| Crystal | Case | Method | Remark | Initial-state contribution to the O 1s binding energy shift from the average over O atoms in the defect-free film [eV] | Initial-state oxygen 1s core-electron binding energy minus that of the same atom without the defect [eV] |
|---|---|---|---|---|---|
| amorphous InGaZnO4 (a-InGaZnO4) | O atom (bonded to 1 Ga and 2 Zn; 3.72 Å from the defect) at interstitial H (charge -1; as a hydroxyl; nearest metals Zn at 2.4 Å, Ga at 2.5 Å, Ga at 2.7 Å, Zn at 2.9 Å and Zn at 2.9 Å) | r2SCAN meta-GGA | not checked against measurements; a learned potential made the glass; it may ionize in a larger cell; metals trap two of the electrons, and in HSE06 such forms are almost never as stable as charge +1; without the cell's charged background, about 0.2 eV higher per unit of positive charge; with the core hole its sign may differ | -0.11 | 0.07 |
| amorphous In-Ga-Zn oxide (In:Ga:Zn = 5:1:3) | O atom (bonded to 3 In and 1 Zn; 2.65 Å from the defect) at an O vacancy holding two H (charge 0; as two H on metals; the missing O was bonded to 3 In and 1 Ga; nearest metals Ga at 1.9 Å, In at 2.3 Å, In at 2.3 Å, In at 2.4 Å and In at 3.5 Å) | r2SCAN meta-GGA | not checked against measurements; a learned potential made the glass; with the core hole its sign may differ | 0.06 | 0.13 |